DFT results

When KSrHfBiO6 (space group F-43m) (+0.75% biaxial strain in the (001) plane) is calculated with r²SCAN (remark: doubtful), the harmonic average of the effective mass of holes over crystal directions is 1.323 m_0.

We ran GGA-PBEsol on Ge<sub>2</sub>N<sub>8</sub>Si<sub>3</sub>Zr (space group C2, monoclinic) (remark: doubtful) and found that its harmonic average of the effective mass of holes over crystal directions is 1.776 m_0.

We ran LDA on cubic double perovskite O<sub>6</sub>Pb<sub>2</sub>SbSc and found that its harmonic average of the effective mass of holes over crystal directions is 0.536 m_0.

When CdZnS2 (space group P63mc) (+2% biaxial strain in the (10-10) plane, other dimensions held) is calculated with LDA, the harmonic average of the effective mass of holes over crystal directions is 0.378 m_0, the energy difference ΔE with respect to the unstrained lattice is 8.883 meV per atom and the ⟨σ<sub>∥</sub>⟩ (tension positive) is 3.177 GPa.

When Cs2PbGeO4 (space group C2) is calculated with mBJ (remark: doubtful), the harmonic average of the effective mass of holes over crystal directions is 4.881 m_0.

When HfO<sub>4</sub>Si (space group P-42<sub>1</sub>m, tetragonal) (at 2.5 GPa) is calculated with GGA-PBEsol, the harmonic average of the effective mass of holes over crystal directions is 2.159 m_0.

When O<sub>6</sub>PbSb<sub>2</sub> (space group R-3m, rhombohedral) (at 3 GPa) is calculated with GGA-PBE (remark: doubtful), the harmonic average of the effective mass of holes over crystal directions is 6.695 m_0.

When CdMgSe<sub>4</sub>Zn<sub>2</sub> (space group Amm2, orthorhombic) is calculated with GGA-PBEsol, the harmonic average of the effective mass of holes over crystal directions is 0.322 m_0.